Simulation summary

Task: estimate the r²SCAN result for MnCo₂ (Cmmm).
Answer: plasma energy 4.42 eV, root-mean-square Fermi velocity 6.07 ×10⁵ m/s, ρλ 17.3 ×10⁻¹⁶ Ω m², plasma frequency along the direction where it is lowest 4.30 eV, largest principal plasma frequency 4.49 eV and resistivity–mean free path product along the best axis 16.0 ×10⁻¹⁶ Ω m²

Task: estimate the r²SCAN result for La₆CuAu₅ (Immm).
Answer: worst-axis ρ_0λ 13.9 ×10⁻¹⁶ Ω m²